r²SCAN run on RuRh4Ga5 (C2/m) finished: energy to give off solid Ga = 1.08 eV per atom